Calculated properties

Ag3Sn intermetallic (P63/mmc); r2SCAN+rVV10; current spin polarization (I_maj − I_min)/(I_maj + I_min): 0.00 %; RMS Fermi velocity vF,rms: 10.77 10⁵ m/s; lowest Drude plasma frequency in any crystal direction: 6.23 eV; ρλ: 13.2 10⁻¹⁶ Ω m²; ρλ along the best axis: 11.9 10⁻¹⁶ Ω m²; (ρλ)_max (worst axis): 14.0 10⁻¹⁶ Ω m²